First-principles data

- Ni3PtGa4 in R3, (3-1-21) surface, no spin: r²SCAN surface energy 1.52 J/m2
- CaBe2Ge2-type PrNi2As2(112), spin-paired calculation: r²SCAN surface energy 1.02 J/m2
- Na4Sn2Bi5(30-1) in P2/m, No. 10: r2SCAN+rVV10 surface energy 0.42 J/m2
- HoFeCo(100) in Imma, No. 74: r²SCAN surface energy 1.79 J/m2
- Fe2Ni5(201) in C2/c, No. 15: r²SCAN surface energy 2.11 J/m2
- Pr2CuSi(100) in P2_1/m, No. 11: r²SCAN surface energy 0.69 J/m2
- Ta2Ge(210) in Pnma, No. 62: r²SCAN surface energy 2.09 J/m2
- Ta2Ru(001) in I4/mmm, No. 139: r²SCAN surface energy 2.63 J/m2
- Zn2AsI in I-42d, (110) surface: r²SCAN surface energy 0.34 J/m2
- BaY6Mg2O12(11-21) in P-6, No. 174: r²SCAN (remark: perhaps lowered by a distortion) surface energy 0.98 J/m2
- Ca2La2In2N in I41/amd, (112) surface: r²SCAN surface energy 0.79 J/m2
- Al2CS(102) in I-42d, No. 122: r²SCAN surface energy 1.66 J/m2
- PrZn2Ga2(112) in I4/mmm, No. 139: r²SCAN surface energy 1.21 J/m2
- Cu6MoO8(110) in Pm-3, No. 200: r²SCAN surface energy 0.91 J/m2
- FeAlTeO6(10-12) in P-31c, No. 163: r2SCAN+U surface energy 1.20 J/m2
- NaNb3O8(001) in P2_1/c, No. 14: r²SCAN surface energy 0.69 J/m2
- Hf5Al3N in P63/mcm, (0001) surface: r²SCAN surface energy 2.11 J/m2
- Na3HgBi(01-12) in R3m, No. 160: r2SCAN+rVV10 surface energy 0.35 J/m2
- NaGeTe2(100) in P-1, No. 2: r²SCAN surface energy 0.18 J/m2
- Ni7PdGe8(1-10) in P-1, No. 2, spin-paired calculation: r²SCAN (remark: perhaps lowered by a distortion) surface energy 1.27 J/m2
- ScSbTe(101) in Pnma, No. 62: r²SCAN surface energy 0.49 J/m2
- Ra3Lu4O9(02-27) in R-3, No. 148: r²SCAN surface energy 1.03 J/m2
- Ag2BeSiSe4(110) in I-4, No. 82: r²SCAN surface energy 0.53 J/m2
- Na2ZnGeO4(010) in Pc, No. 7: r2SCAN+rVV10 surface energy 0.74 J/m2